DFT results

* L12 Al3Lu: r2SCAN + Boltzmann transport with electron-phonon scattering (remark: this method missed its lab check on Hall coefficients for a constant mean free path) low-field ordinary Hall constant at 295 K (positive if hole-like) -2.06 ×10⁻¹⁰ m³/C, phonon-limited Hall mobility μH at 295 K 30 cm² V⁻¹ s⁻¹
* Pt5TlAs in P4/mmm, r2SCAN structure: r2SCAN + spin-orbit coupling + Boltzmann transport with a constant relaxation time (remark: the same calculation in r2SCAN missed its lab check on Hall coefficients for a constant mean free path; a component's sign depends on the scattering that is assumed) ordinary RH (B ∥ a, B → 0, 295 K) 10.4 ×10⁻¹⁰ m³/C, initial slope dρ_H/dB of the ordinary Hall resistivity at 295 K for B ∥ c (negative if electron-like) 2.56 ×10⁻¹⁰ m³/C, orientationally averaged weak-field ordinary Hall coefficient at 295 K 7.78 ×10⁻¹⁰ m³/C
* dinickel silicide in No. 62, r²SCAN geometry, b < a < c setting: LAK + Boltzmann transport with a constant relaxation time (remark: the same calculation in r2SCAN missed its lab check on Hall coefficients for a constant mean free path; the mean Hall coefficient's sign depends on the scattering that is assumed) ordinary RH (B ∥ a, B → 0, 295 K) 0.599 ×10⁻¹⁰ m³/C, normal Hall coefficient at 295 K (low field along b, negative for n-type conduction) -2.41 ×10⁻¹⁰ m³/C, initial slope dρ_H/dB of the ordinary Hall resistivity at 295 K for B ∥ c (negative if electron-like) 3.01 ×10⁻¹⁰ m³/C, orientationally averaged weak-field ordinary Hall coefficient at 295 K 0.400 ×10⁻¹⁰ m³/C
* iridium oxide in No. 136, r2SCAN lattice parameters and atomic positions: PBEsol + Boltzmann transport with a constant mean free path (remark: the same calculation in r2SCAN missed its lab check) ordinary RH (B ∥ a, B → 0, 295 K) 1.61 ×10⁻¹⁰ m³/C, initial slope dρ_H/dB of the ordinary Hall resistivity at 295 K for B ∥ c (negative if electron-like) -0.925 ×10⁻¹⁰ m³/C, orientationally averaged weak-field ordinary Hall coefficient at 295 K 0.768 ×10⁻¹⁰ m³/C